Computed values

formula & case & method & remark & net Bader charge per unit area of the lower Ir [e/nm²] & net Bader charge per unit area of the TaN [e/nm²] & net Bader charge per unit area of the upper Ir [e/nm²] \\
\hline
fcc Ir(111)/N-terminated rocksalt TaN(111)/fcc Ir(111) heterostructure with a TaN thickness of 7 atomic planes & written from the bottom layer up, lattice-matched with 4:3:4 surface cells, strains up to 0.7%, close-packed rows misoriented by 30° at the lower interface and 30° at the upper, upper lead in the same crystal orientation as the lower & r2SCAN & an idealized interface; a layer is distorted or partly rebuilt & -5.6 & 11.3 & -5.6 \\